With DFT-PBEsol, we obtain for a neutral Ta-site vacancy (VTa) (site 2 of 2) in trigonal ordered TaW0.5Mo0.5N2 (P3m1) (32-atom cell, chemical potentials of the pure elements) a formation enthalpy of 1.32 eV.

With DFT-HSE06, we obtain for a neutral Sn vacancy (site 2 of 2) in a sheet of HfNbSn2S8 (36-atom cell, from the pure elements) (remark: doubtful: it includes the strain energy of another functional's geometry) a formation enthalpy of 3.55 eV.

Calculations on neutral interstitial H (H_i) in hexagonal YAg6Al4 (P-6m2) (33-atom cell, chemical potentials of the pure elements) with MS0 (remark: doubtful: it includes the strain energy of another functional's geometry) yield a formation enthalpy of 0.47 eV.

With DFT-PBEsol, we obtain for a neutral Ge vacancy (site 3 of 5) in Zr4AlGe7 (C2) (48-atom cell, from the pure elements) (remark: doubtful: it relaxed to a cell whose proportions differ from the given one's by over 8%) a formation enthalpy of 1.71 eV.

With PET-OMAD-S (machine-learned potential), we obtain for a neutral vanadium-site vacancy (v_V) (site 1 of 4) in cubic V15Al (Pm-3m) (Al-rich limit, 32-atom supercell) a formation enthalpy of 2.29 eV.

Calculations on neutral interstitial B (B_i) in tetragonal BaSrCa2Pt (P4/mmm) (30-atom cell, chemical potentials of the pure elements) with r2SCAN+rVV10 yield a formation enthalpy of 1.45 eV.

With DFT-HSE06, we obtain for a neutral Zr self-interstitial (Zr_i) in monoclinic ZrVSe4 (P21) (24-atom cell, chemical potentials of the pure elements) (remark: doubtful: it includes the strain energy of another functional's geometry) a formation enthalpy of -2.73 eV.

With PET-MAD-S 1.6 (machine-learned potential), we obtain for a neutral Ca-site vacancy (VCa) in tetragonal SrCa2Au (P4/mmm) (32-atom cell, chemical potentials of the pure elements) a formation enthalpy of 1.30 eV.

Calculations on a neutral Co-site vacancy (VCo) in cubic MnCoPtZn (F-43m) (32-atom cell, chemical potentials of the pure elements) with MACE-MPA-0 (machine-learned potential) yield a formation enthalpy of 0.30 eV.

With PET-MAD-S 1.6 (machine-learned potential), we obtain for a neutral Nb-on-In antisite defect (NbIn) in tetragonal Nb3In (P4/mmm) (Nb-rich limit, 32-atom supercell) a formation enthalpy of 0.31 eV.

Calculations on a neutral Ga-on-Ge antisite defect (GaGe) (site 5 of 5) in monoclinic Ti4GaGe7 (C2) (48-atom cell, chemical potentials of the pure elements) with DFT-PBEsol yield a formation enthalpy of 0.03 eV.

Calculations on a neutral Zr self-interstitial (Zr_i) in tetragonal Ba3ZrTa2O9 (P4/mmm) (30-atom cell, chemical potentials of the pure elements) with WC (remark: doubtful: it includes the strain energy of another functional's geometry) yield a formation enthalpy of 6.90 eV.